First-principles data

Crystal	System	Method	Remark	Result
a free-standing (100) film of 6 cation layers cut from polar orthorhombic (Pca21) Hf0.5Zr0.5O2	polar axis c, Hf and Zr in alternate planes, with 2 × (O added as a peroxide) on each face per 26 Å² cell	r²SCAN+rVV10	not checked against measurements	surface energy (mean of both faces, relative to the crystal and free O2 at 0 K) 2.3 J m⁻²; excess energy over the bulk monoclinic (P21/c) polymorph and free O2 molecules at 0 K 637.2 meV per cation; polymorph energy of the bulk from which the slab was cut, measured from the monoclinic (P21/c) bulk 38.7 meV per cation; ΔE_rxn for bare film + O2 → surface peroxide, per O added (negative if exothermic) 0.304 eV; E_vac at the face with positive polarisation charge referenced to E_vac at the face with negative polarisation charge -0.15 eV; ionisation potential shift relative to the clean slab (measured from the bulk valence band maximum, averaged over the two faces) 1.17 eV
slab model of the antipolar orthorhombic Pbca ZrO2 (100) surface (free-standing, 6 cation layers)	H2O adsorbed on both surfaces at 1 per 27 Å² each, indexed to lattice parameters 10.1, 5.3 and 5.1 Å	r²SCAN+rVV10	this method missed its lab check	surface energy (mean of both faces, relative to the crystal and free H2O at 0 K) 1.0 J m⁻²; total-energy change on adsorption per H2O added to the pristine slab (negative if stabilizing) -1.928 eV
freestanding HfO2 membrane with (001) faces and 4 cation layers, derived from the polar oIII polymorph (Pca2_1)	polar axis: c, cell area: 26 Å², adsorbed H2O: 2 per face, H⁺ moved from positive to negative face: 1	PBEsol on r²SCAN+rVV10 geometries	not checked against measurements	surface energy (mean of both faces, relative to the crystal and free H2O at 0 K) -0.3 J m⁻²; excess energy over the bulk monoclinic (P21/c) polymorph and free H2O molecules at 0 K -59.4 meV per cation; polymorph energy of the bulk from which the slab was cut, measured from the monoclinic (P21/c) bulk 60.0 meV per cation
free-standing slab model of the anatase (I41/amd) TiO2 (101) surface containing 4 cation layers	biaxial strain ε = -2%, bare surfaces	PBEsol on r²SCAN+rVV10 geometries	not checked against measurements	surface energy (mean of both faces, relative to the equally strained crystal) 0.6 J m⁻²; unsigned vacuum potential jump ΔV_vac between opposite faces 0.01 eV